compound	method	remark	result	experiment
ZnSe (110) (F-43m)/Ge (110) (Fd-3m) stack, lattice match 2	r2SCAN+rVV10	this method missed its lab check	hole barrier from ZnSe into Ge -1.40 eV; electron barrier from Ge into ZnSe 0.01 eV	the interface of Ge with ZnSe: valence band offset 1.52 eV (in size), conduction band offset 0.51 eV (ZnSe's edge is the higher, average of several measurements, amorphous and crystalline Ge, photoemission)
2D heterostructure TiNBr/SnS	r2SCAN+rVV10 with HSE06 band edges	unreliable, as it has next to no gap; this method failed a lab check: barrier for holes	hole barrier from SnS into TiNBr 1.086 eV	-
ZnGeAs2 (110) (I-42d)/Mg2Ge (110) (Fm-3m)	r2SCAN+rVV10	-	work of interfacial separation 1.30 J/m²; minimum distance across the interface d_min 2.50 Å; interfacial dipole energy 0.72 eV	-
ZnS0.9375Te0.0625/AlP on Al0.9375Ga0.0625P(110)	HSE06 + SOC	this method failed a lab check: barrier for electrons	electron barrier from ZnS0.9375Te0.0625 into AlP -0.295 eV	-
film of C49-TiSi2 on Si (110), with La segregation	r2SCAN with HSE06 band edges	this method failed its lab check	barrier height ΦBn 0.48 eV; barrier height ΦBp 0.63 eV	-
BN (110) (F-43m)/Gd3NbO7 (010) (Cmcm) stack	r2SCAN+rVV10 with HSE06 band edges	4f levels left out	hole barrier from BN into Gd3NbO7 -0.50 eV; electron barrier from Gd3NbO7 into BN 1.03 eV	-
Fm-3m Pd(111) on P3121 GeO2(10-11)	r2SCAN+rVV10 with HSE06 band edges	this method failed a lab check: a barrier's change between two metals on one substrate	barrier height ΦBn 1.82 eV; barrier height ΦBp 3.61 eV	-
Ta2Se3 (10-1) (P2_1/m)/AlN (11-20) (P6_3mc) Schottky contact	r2SCAN+rVV10 with HSE06 band edges	this method failed a lab check: a barrier's change between two metals on one substrate	barrier height ΦBn 3.55 eV; barrier height ΦBp 2.09 eV	-